Simulation summary

| Formula | Space group | System | Functional | Remark | Result |
|---|---|---|---|---|---|
| cubic Ni6Zn2C | Fm-3m, #225 | - | PBEsol | without LO-TO splitting | highest optical phonon frequency at Γ 701 cm^-1 |
| rhombohedral magnesium carbodiimide (MgCN2) | R-3m, #166 | (11-20) slab, t_film = 9.8 Å | MGGAC | - | calculated minimum direct energy gap 4.651 eV |